Computed values

* the reaction AlI3* → AlI2* + I* on Al-terminated γ-TiAl(110) precovered with 4.4 N(CH3)2 per nm², 1.37 nm² cell: harmonic transition-state theory on optB88-vdW//rev-vdW-DF2 (remark: the same calculation in rev-vdW-DF2 missed its lab check on clean surfaces' barriers; the surface itself rearranges; the layer rearranges into a higher form than its reference, and a lower one may exist; the saddle has no imaginary mode on a rigid slab; may be too fast, as any rise to the separated fragments isn't counted) log10 of the rate constant of the forward reaction in s⁻¹ at 200 °C -0.4, log10 of the rate constant of the forward reaction in s⁻¹ at 300 °C 1.8, log10 of the rate constant of the forward reaction in s⁻¹ at 400 °C 3.3
* the reaction Pt(CH3)2(CO)2* → Pt(CH2)(CH3)(CO)2* + H* on Si-terminated PtSi(011) (axes b < a < c) precovered with 5.7 Cl per nm², 1.58 nm² cell: harmonic transition-state theory on rev-vdW-DF2 (remark: this method missed its lab check on clean surfaces' barriers; the surface itself rearranges; may be too fast, as any rise to the separated fragments isn't counted) log10 of the rate constant of the forward reaction in s⁻¹ at 200 °C -4.5, log10 of the rate constant of the forward reaction in s⁻¹ at 300 °C -1.7, log10 of the rate constant of the forward reaction in s⁻¹ at 400 °C 0.2, log10 of the reactive sticking coefficient at 300 °C, neglecting site blocking by the layer -15.8
* reaction Ru(cymene)(chd)* → Ru(cymene)* + chd* on Ru(0001) precovered with 5.7 CO per nm², 1.59 nm² cell, chd: 1,3-cyclohexadiene, cymene: p-cymene: harmonic transition-state theory on optB88-vdW//rev-vdW-DF2 (remark: the same calculation in rev-vdW-DF2 missed its lab check on clean surfaces' barriers; the barrier may be too high, as the path starts above the reactants' lowest state; the path may rise further; only an estimate, as no saddle converged; may be too fast, as any rise to the separated fragments isn't counted) log10 of the rate constant of the forward reaction in s⁻¹ at 200 °C -4.2, log10 of the rate constant of the forward reaction in s⁻¹ at 300 °C -1.1, log10 of the rate constant of the forward reaction in s⁻¹ at 400 °C 1.1
* the reaction NH3* → NH2* + H* on Mo(110) precovered with 1.8 CH2CHCHCH2 per nm², 1.12 nm² cell: harmonic transition-state theory on rev-vdW-DF2 (remark: this method missed its lab check on clean surfaces' barriers; the layer has a lower arrangement that the search missed) log10 of the rate constant of the forward reaction in s⁻¹ at 200 °C 6.4, log10 of the rate constant of the forward reaction in s⁻¹ at 300 °C 7.4, log10 of the rate constant of the forward reaction in s⁻¹ at 400 °C 8.2, log10(k_rev/s⁻¹) at 300 °C, per site at unit coverages -2.8
* SiI2–I bond-breaking step SiI3* → SiI2* + I* on Ni-terminated δ-Ni2Si(100) (b < a < c) with 13.4 Si nm⁻² preadsorbed, 1.05 nm² cell: harmonic transition-state theory on optB88-vdW//rev-vdW-DF2 (remark: the same calculation in rev-vdW-DF2 missed its lab check on clean surfaces' barriers; the surface itself rearranges) log10 of the rate constant of the forward reaction in s⁻¹ at 200 °C 7.7, log10 of the rate constant of the forward reaction in s⁻¹ at 300 °C 8.6, log10 of the rate constant of the forward reaction in s⁻¹ at 400 °C 9.2, log10(k_rev/s⁻¹) at 300 °C, per site at unit coverages 4.7
* reaction Al(N(CH3)2)* + H* → Al* + HN(CH3)2* on Al-terminated D023-ZrAl3(110): harmonic transition-state theory on RPBE//rev-vdW-DF2 (remark: the saddle is only one stage's, and another may be higher; DFT didn't follow the whole path) log10 of the forward rate constant in s⁻¹ at 200 °C, per site at unit coverages -0.4, log10 of the forward rate constant in s⁻¹ at 300 °C, per site at unit coverages 2.2, log10 of the forward rate constant in s⁻¹ at 400 °C, per site at unit coverages 4.1, log10(k_rev/s⁻¹) at 300 °C, per site at unit coverages 1.6
* the reaction AlF* → Al* + F* on Al-terminated Ni2Al3(10-11): harmonic transition-state theory on RPBE//rev-vdW-DF2 log10 of the rate constant of the forward reaction in s⁻¹ at 200 °C 3.7, log10 of the rate constant of the forward reaction in s⁻¹ at 300 °C 5.3, log10 of the rate constant of the forward reaction in s⁻¹ at 400 °C 6.3, log10(k_rev/s⁻¹) at 300 °C, per site at unit coverages 5.3, log10 of the reactive sticking coefficient at 300 °C 0.0
* reaction SiH3N(CH3)2* → N(CH3)2* + SiH3* on Ru/Si-terminated CsCl-type RuSi(110) precovered with 7.2 Cl per nm², 0.97 nm² cell: harmonic transition-state theory on rev-vdW-DF2 (remark: this method missed its lab check on clean surfaces' barriers; the surface itself rearranges; the layer rearranges into a higher form than its reference, and a lower one may exist; the barrier may be too high, as the path starts above the reactants' lowest state; only an estimate, as no saddle converged; may be too fast, as any rise to the separated fragments isn't counted) log10 of the rate constant of the forward reaction in s⁻¹ at 200 °C -19.3, log10 of the rate constant of the forward reaction in s⁻¹ at 300 °C -14.0, log10 of the rate constant of the forward reaction in s⁻¹ at 400 °C -10.2
* reaction Ru(C6H6)(chd)* → Ru(chd)* + C6H6* on Al/Ru-terminated RuAl(110), chd: 1,3-cyclohexadiene: harmonic transition-state theory on optB88-vdW//rev-vdW-DF2 (remark: the same calculation in rev-vdW-DF2 missed its lab check on barriers; the path may rise further; only an estimate, as no saddle converged) log10 of the rate constant of the forward reaction in s⁻¹ at 200 °C -2.1, log10 of the rate constant of the forward reaction in s⁻¹ at 300 °C 0.3, log10 of the rate constant of the forward reaction in s⁻¹ at 400 °C 2.0, log10(k_rev/s⁻¹) at 300 °C, per site at unit coverages -17.4, log10 of the reactive sticking coefficient at 300 °C -7.8
* the reaction Ni(PF3)4* → Ni(PF3)3* + PF3* on Al/Ni-terminated NiAl(110) precovered with 4.9 C2H5 per nm², 1.64 nm² cell: harmonic transition-state theory on RPBE//rev-vdW-DF2 (remark: no saddle was found on the path; may be too fast, as any rise to the separated fragments isn't counted; the reactant is unbound in this method, so this means little) log10 of the rate constant of the forward reaction in s⁻¹ at 200 °C -0.6, log10 of the rate constant of the forward reaction in s⁻¹ at 300 °C 2.2, log10 of the rate constant of the forward reaction in s⁻¹ at 400 °C 4.3
* reaction HfCp(NH)Cl* → Hf(HCl)CpN* on Hf/N-terminated HfN(100): harmonic transition-state theory on rev-vdW-DF2 (remark: this method missed its lab check on barriers; probably too high; no saddle, and the path may rise further; a reactant or product has no intact minimum) log10 of the rate constant of the forward reaction in s⁻¹ at 200 °C -23.8, log10 of the rate constant of the forward reaction in s⁻¹ at 300 °C -17.1, log10 of the rate constant of the forward reaction in s⁻¹ at 400 °C -12.5
* chd* → cyclo[CH2CHCHCHCHCH]* + H* on Rh(111) at a CO precoverage of 7.9 nm⁻², 1.01 nm² cell, chd: 1,3-cyclohexadiene: harmonic transition-state theory on optB88-vdW//rev-vdW-DF2 (remark: the same calculation in rev-vdW-DF2 missed its lab check on clean surfaces' barriers) log10 of the rate constant of the forward reaction in s⁻¹ at 200 °C 10.1, log10 of the rate constant of the forward reaction in s⁻¹ at 300 °C 10.6, log10 of the rate constant of the forward reaction in s⁻¹ at 400 °C 10.9, log10(k_rev/s⁻¹) at 300 °C, per site at unit coverages 7.9
* dissociation of adsorbed SiHF2 into adsorbed SiHF and F on the Si/Ti-terminated Ti5Si3(0001) surface: harmonic transition-state theory on rev-vdW-DF2 (remark: this method missed its lab check on barriers; the program warned about an electronic state; the barrier may be too low, as DFT didn't follow the whole path) log10 of the rate constant of the forward reaction in s⁻¹ at 200 °C 8.7, log10 of the rate constant of the forward reaction in s⁻¹ at 300 °C 9.5, log10 of the rate constant of the forward reaction in s⁻¹ at 400 °C 10.0, log10(k_rev/s⁻¹) at 300 °C, per site at unit coverages 2.3
* elementary step Si3H8* → SiH3SiH2* + SiH3* on the Si-terminated tetragonal WSi2(112) slab bearing 12.9 O per nm², 1.24 nm² cell: harmonic transition-state theory on optB88-vdW//rev-vdW-DF2 (remark: the same calculation in rev-vdW-DF2 missed its lab check on clean surfaces' barriers; the surface itself rearranges; it may split as it lands; the layer rearranges into a higher form than its reference, and a lower one may exist; may include a further rebuilding of the surface; a lower path may have been missed; no saddle, and the path may rise further) log10 of the rate constant of the forward reaction in s⁻¹ at 200 °C -22.1, log10 of the rate constant of the forward reaction in s⁻¹ at 300 °C -16.0, log10 of the rate constant of the forward reaction in s⁻¹ at 400 °C -11.7
* CH3C(C)(O)O* dissociation into CH3C(O)O* and C* on Ir(100): harmonic transition-state theory on RPBE//rev-vdW-DF2 log10 of the rate constant of the forward reaction in s⁻¹ at 200 °C 9.8, log10 of the rate constant of the forward reaction in s⁻¹ at 300 °C 10.5, log10 of the rate constant of the forward reaction in s⁻¹ at 400 °C 10.9, log10(k_rev/s⁻¹) at 300 °C, per site at unit coverages -5.7
* the reaction AlH3(N(CH3)3)* → AlH3* + N(CH3)3* on Al/Co-terminated CoAl(110) precovered with 6.6 CO per nm², 0.91 nm² cell: harmonic transition-state theory on RPBE//rev-vdW-DF2 (remark: no saddle, and the path may rise further; may be too fast, as any rise to the separated fragments isn't counted) log10 of the rate constant of the forward reaction in s⁻¹ at 200 °C 7.9, log10 of the rate constant of the forward reaction in s⁻¹ at 300 °C 8.9, log10 of the rate constant of the forward reaction in s⁻¹ at 400 °C 9.7, log10 of the reactive sticking coefficient at 300 °C, neglecting site blocking by the layer 0.0
* reaction Cu(dmap)* → Cu* + dmap* on Al/Cu-terminated θ-CuAl2(101), dmap: 1-dimethylamino-2-propoxide: harmonic transition-state theory on rev-vdW-DF2 (remark: this method missed its lab check on barriers) log10 of the rate constant of the forward reaction in s⁻¹ at 200 °C 8.9, log10 of the rate constant of the forward reaction in s⁻¹ at 300 °C 9.5, log10 of the rate constant of the forward reaction in s⁻¹ at 400 °C 10.0, log10(k_rev/s⁻¹) at 300 °C, per site at unit coverages 8.1
* reaction Co(acac)3* → Co(acac)2* + acac* on Si-terminated CoSi2(111) precovered with 16.1 Si per nm², 1.49 nm² cell, acac: acetylacetonate: harmonic transition-state theory on r2SCAN+rVV10//rev-vdW-DF2 (remark: the same calculation in rev-vdW-DF2 missed its lab check on clean surfaces' barriers; the barrier may be far too high, as the path may not begin at the reactant's lowest pose; DFT didn't follow the whole path; may be too fast, as any rise to the separated fragments isn't counted) log10 of the rate constant of the forward reaction in s⁻¹ at 200 °C -8.5, log10 of the rate constant of the forward reaction in s⁻¹ at 300 °C -4.2, log10 of the rate constant of the forward reaction in s⁻¹ at 400 °C -1.2, log10 of the reactive sticking coefficient at 300 °C -6.4
* elementary step MoF6* → MoF5* + F* on tetragonal MoSi2(112) (Si termination) with CH3 pre-adsorbed at 6.5 per nm², 1.24 nm² cell: harmonic transition-state theory on optB88-vdW//rev-vdW-DF2 (remark: the same calculation in rev-vdW-DF2 missed its lab check on clean surfaces' barriers; the surface itself rearranges; the layer rearranges into a higher form than its reference, and a lower one may exist; the layer has a lower arrangement that the search missed; the saddle has no imaginary mode on a rigid slab; may include a further rebuilding of the surface; the saddle is mainly another motion than the bond's breaking; may be too fast, as any rise to the separated fragments isn't counted) log10 of the rate constant of the forward reaction in s⁻¹ at 200 °C 6.9, log10 of the rate constant of the forward reaction in s⁻¹ at 300 °C 7.8, log10 of the rate constant of the forward reaction in s⁻¹ at 400 °C 8.5
* SiH3CH3(a) → CH3(a) + SiH3(a) on Si-terminated Mo3Si(110) with 3.7 adsorbed N(CH3)2 per nm², 1.35 nm² cell: harmonic transition-state theory on optB88-vdW//rev-vdW-DF2 (remark: the same calculation in rev-vdW-DF2 missed its lab check on clean surfaces' barriers; the layer rearranges into a higher form than its reference, and a lower one may exist; the search may have missed a lower arrangement of the layer) log10 of the rate constant of the forward reaction in s⁻¹ at 200 °C -1.8, log10 of the rate constant of the forward reaction in s⁻¹ at 300 °C 0.7, log10 of the rate constant of the forward reaction in s⁻¹ at 400 °C 2.5, log10(k_rev/s⁻¹) at 300 °C, per site at unit coverages 7.7, log10 of the reactive sticking coefficient at 300 °C, neglecting site blocking by the layer -7.4
* Ni(CH2CHCH2)2(ad) → Ni(CH2CHCH2)(CH2CHCH)(ad) + H(ad) on Ni/Si-terminated NiSi(111) precovered with 5.2 × 10¹⁴ Cl atoms/cm², 1.16 nm² cell: harmonic transition-state theory on r2SCAN+rVV10//rev-vdW-DF2 (remark: the same calculation in rev-vdW-DF2 missed its lab check on clean surfaces' barriers; the layer rearranges into a higher form than its reference, and a lower one may exist; the barrier may be too high, as the path starts above the reactants' lowest state; the search may have missed a lower arrangement of the layer; may be too fast, as any rise to the separated fragments isn't counted) log10 of the rate constant of the forward reaction in s⁻¹ at 200 °C 0.4, log10 of the rate constant of the forward reaction in s⁻¹ at 300 °C 2.4, log10 of the rate constant of the forward reaction in s⁻¹ at 400 °C 3.9
* the reaction Pt(acac)* + O* → Pt* + CH3C(O)2CHC(CH3)O* on Pt(111), acac: acetylacetonate: harmonic transition-state theory on RPBE//rev-vdW-DF2 (remark: the path may rise further; the barrier may be too low, as DFT didn't follow the whole path; only an estimate, as no saddle converged) log10 of the forward rate constant in s⁻¹ at 200 °C, per site at unit coverages -15.4, log10 of the forward rate constant in s⁻¹ at 300 °C, per site at unit coverages -10.7, log10 of the forward rate constant in s⁻¹ at 400 °C, per site at unit coverages -7.4, log10(k_rev/s⁻¹) at 300 °C, per site at unit coverages 3.9
* the reaction Ta(HN(CH3)2)(NH)* → Ta(NH)* + HN(CH3)2* on N-terminated ε-TaN(10-11): harmonic transition-state theory on rev-vdW-DF2 (remark: this method missed its lab check on barriers) log10 of the rate constant of the forward reaction in s⁻¹ at 200 °C 5.0, log10 of the rate constant of the forward reaction in s⁻¹ at 300 °C 6.4, log10 of the rate constant of the forward reaction in s⁻¹ at 400 °C 7.4, log10(k_rev/s⁻¹) at 300 °C, per site at unit coverages 4.6
* reaction Al(N(CH3)2)2(acac)* → Al(N(CH3)2)(acac)* + N(CH3)2* on Al/Cu-terminated η2-CuAl(001) (axes b < c < a), acac: acetylacetonate: harmonic transition-state theory on optB88-vdW//rev-vdW-DF2 (remark: the same calculation in rev-vdW-DF2 missed its lab check on barriers) log10 of the rate constant of the forward reaction in s⁻¹ at 200 °C 8.8, log10 of the rate constant of the forward reaction in s⁻¹ at 300 °C 9.6, log10 of the rate constant of the forward reaction in s⁻¹ at 400 °C 10.2, log10(k_rev/s⁻¹) at 300 °C, per site at unit coverages 9.5, log10 of the reactive sticking coefficient at 300 °C 0.0